Simulation summary

[DFT (PBEsol)] Ge4SSe3, P substituting for S in a sheet, 1 in 4 (remark: doubtful: the moment doesn't fit the electron count, so bands are partly filled on this k-mesh): total spin moment m_s of the cell = 0.502 μ_B, maximum site-projected spin moment = 0.037 μ_B
[PBE+D3(BJ)] Mg2CdHgTe4 (P1), neutral Hg vacancy, 32-atom cell (remark: doubtful): total spin moment m_s of the cell = 0.198 μ_B, maximum site-projected spin moment = 0.062 μ_B
[DFT (r2SCAN)] scheelite-type strontium tungstate, oxygen-site nitrogen, 6.25% N doping: total spin moment m_s of the cell = 1 μ_B, maximum site-projected spin moment = 0.532 μ_B
[DFT (PBEsol)] AlBP2, aluminum-site silicon in a sheet, site fraction 1/8: total spin moment m_s of the cell = 1 μ_B, maximum site-projected spin moment = 0.119 μ_B
[DFT (PBE)] Ga2S2Te (I4_1md), neutral antisite gallium on the tellurium sublattice, periodic cell with 30 atoms: total spin moment m_s of the cell = 1.002 μ_B, maximum site-projected spin moment = 0.239 μ_B
[DFT (PBEsol)] polar orthorhombic zirconia, neutral zirconium vacancy, periodic cell with 24 atoms: total spin moment m_s of the cell = 4 μ_B, maximum site-projected spin moment = 0.598 μ_B
[DFT (PBE)] ordered AlAs0.5Sb0.5 (R3m), aluminum-site tin (next to 3 As and 1 Sb), site fraction 1/14 (remark: doubtful): total spin moment m_s of the cell = 0.238 μ_B, maximum site-projected spin moment = 0.027 μ_B
[PBE+D3(BJ)] InAl2BP4 (P3m1), neutral Al vacancy (site 2 of 2), 32-atom cell (remark: doubtful): total spin moment m_s of the cell = 0.335 μ_B, maximum site-projected spin moment = 0.056 μ_B
[HSE06+D3(BJ)] Ge2N8Si2SnZr (Pm), germanium-site aluminum (site 1 of 2), site fraction 1/6 (remark: doubtful): total spin moment m_s of the cell = 1 μ_B
[hybrid DFT (HSE06)] In3AsSb2 (I-4m2), neutral As vacancy, 30-atom cell (remark: doubtful): total spin moment m_s of the cell = 1 μ_B
[DFT (PBEsol)] LiCuBr2 (lithium copper bromide) (Pmn2_1), copper-site cadmium, 25% Cd doping (remark: doubtful): total spin moment m_s of the cell = 0.439 μ_B, maximum site-projected spin moment = 0.117 μ_B
[DFT (PBE)] C (carbon), substitutional lithium in a sheet, 2.08% Li doping (remark: doubtful: the moment doesn't fit the electron count, so bands are partly filled on this k-mesh): total spin moment m_s of the cell = 2 μ_B, maximum site-projected spin moment = 0.205 μ_B
[DFT (PBE)] Al3B2P5 (Cm), phosphorus-site sulfur (next to 1 Al and 3 B), site fraction 1/15 (remark: doubtful: the moment doesn't fit the electron count, so bands are partly filled on this k-mesh): total spin moment m_s of the cell = 0.667 μ_B, maximum site-projected spin moment = 0.174 μ_B
[rev-vdW-DF2] Ge5Si (P3m1), germanium-site gallium (site 7 of 10), 2.5% Ga doping (remark: doubtful): total spin moment m_s of the cell = 0.333 μ_B, maximum site-projected spin moment = 0.020 μ_B
[LAK] ordered Sn0.5Ge0.5O2 (Cmmm), neutral germanium vacancy, periodic cell with 24 atoms: total spin moment m_s of the cell = 4 μ_B, maximum site-projected spin moment = 0.525 μ_B
[DFT (PBE)] GaAl5As6 (gallium aluminum arsenide) (Cm), aluminum-site lead (site 4 of 5), 6.67% Pb doping (remark: doubtful): total spin moment m_s of the cell = 0.248 μ_B, maximum site-projected spin moment = 0.024 μ_B